intermetallic TiRh₄Al₅ [P4/mmm, No. 123] by r2SCAN -> density 7.151 g/cm³, mean distance to the nearest neighbour 2.593 Å, lattice constant a 2.955 Å, lattice constant c 15.81 Å, mean distance from the Ti site to its 12 nearest neighbours 2.863 Å
RuPdAs [F-43m] by AM05 -> volume 15 Å³/atom
Zr₃GeP [Cmcm, No. 63] by PET-MAD-S 1.6 (machine-learned potential) (remark: doubtful: it relaxed to a cell whose proportions differ from the given one's by over 8%) -> volume 20 Å³/atom
gold zinc germanide Au₅Zn₄Ge [P4/mmm, No. 123], under 16 GPa by LDA -> density of states within about 0.2 eV of the Fermi level 0.208 states/eV per atom
cadmium lead selenide CdPb₃Se₄ [I-42m, No. 121] by MS-PBEl (remark: doubtful) -> mean electron effective mass 0.57 m_e
magnesium tin nitride MgSn₄N₅ [Immm, No. 71] by PBEsol -> bulk modulus 142 GPa
TiSHCl [R3m], on the lattice of ZrSHCl by r2SCAN+D3(BJ) -> theoretical band gap 1.2 eV
strontium cobalt nickel fluoride SrCo₂NiF₈ [P2/m, No. 10] by PBEsol (remark: not the ground state) -> volume 13 Å³/atom
intermetallic Nb₂VNi [Ama2, No. 40], uniaxial strain ∥ [010]: +0.8% by r2SCAN -> volume 15 Å³/atom
Ag3In4Sn [P4mm] by PBEsol -> volume 21 Å³/atom
InGa₃PSb₃ [Pmm2, No. 25] by r2SCAN -> volume 28 Å³/atom
chrome carbide (Cr₃C₂) [Cmcm, No. 63] by HSE12 -> density of states within about 0.2 eV of the Fermi level 0.362 states/eV per atom
MoBr4 [C2/m], -0.8% uniaxial strain along [001] by LDA -> net magnetic moment 0.0 μB/atom
palladium copper antimonide PdCuSb₄ [P4/mmm, No. 123] by r2SCAN -> volume 24 Å³/atom
intermetallic PdFe₈Pt [Cmmm, No. 65] by PBEsol -> net magnetic moment 2.0 μB/atom
calcium tin oxide Ca₄Sn₃O₁₀ [I4/mmm, No. 139] by HSE06 -> volume 13 Å³/atom